First-principles data

Li2SbOF5 (space group P3_1) by HSE06@PBE => theoretical bandgap energy 4.4 eV
ZnTe (space group P6_3mc), -2% biaxial strain in the (0001) plane by DFT-PBEsol => E(ε) − E(0) 7.859 meV per atom, average in-plane normal stress (+ tensile, − compressive) -2.245 GPa
La3LuO6 (space group Pm), +5.4% shear strain between [001] and [010] by HSE06@PBE => theoretical bandgap energy 5.6 eV
ordered CuGa0.5Al0.5O2 (space group P-3m1) by SevenNet-l3i5+D3(BJ) (machine-learned potential) => lowest q = 0 optical phonon frequency ν_opt (minus sign if imaginary) 57.96 cm^-1